Computed values

## rutile TiO2 supercell (16 formula units) with 3 Sb and 1 Li substituting for Ti atoms, most stable of the configurations tested, unstressed C2 structure, axes as in ideal rutile with a ≤ b
PBEsol on r²SCAN+rVV10 geometries results
remark: not checked against measurements; the rutile cell can't hold a distortion that may lower it
average titanium Born charge along a: 5.62 e
average Born dynamical charge of Ti along b: 5.71 e
average dynamical effective charge of titanium in the c direction: 7.07 e
average antimony Born charge along a: 5.79 e
average Born dynamical charge of Sb along b: 5.69 e
average dynamical effective charge of antimony in the c direction: 5.46 e

## Rh(CH2CHCH2)(CO)2 on Rh(111) with 7.9 preadsorbed CO per nm², A = 1.01 nm²
rev-vdW-DF2 results
total net Bader charge summed over the adsorbate atoms: 0.33 e
adsorption-induced work function change: -1.33 eV
highest adsorbate normal-mode frequency (harmonic approximation): 3165 cm⁻¹